| crystal | system | theory | ²⁷Al quadrupolar coupling constant [MHz] | net spin within the atom's Voronoi cell [electrons] |
|---|---|---|---|---|
| sapphire (Al2O3) | substitutional F on the O site paired with a missing Al atom (FO–VAl), charge -1, spin 1/2, about C1 symmetry, nucleus: Al with 6 O at 1.85 to 1.97 Å, 4.01 Å from the atom with the most spin | r²SCAN on HSE06 geometries | 2.40 | 0.005 |